crystal & case & method & remark & ¹⁷O quadrupole coupling C_Q (eQV_zz/h) [MHz] \\
\hline
InGaZnO$_{4}$ in a low-density amorphous state at 4.75 g/cm³ & O atom (bonded to 1 In, 1 Ga and 1 Zn; 3.99 Å from the defect) at interstitial H (charge -1; as a hydroxyl; nearest metals Ga at 2.4 Å, Ga at 2.5 Å, Zn at 2.5 Å, Zn at 3.2 Å and In at 3.4 Å) & HSE06 on r2SCAN geometries & such values missed their lab check; a learned potential made the glass; metals trap two of the electrons, and in HSE06 such forms are almost never as stable as charge +1; includes a lasting rearrangement of the glass; the sign means little, as η is near 1 & -4.68 \\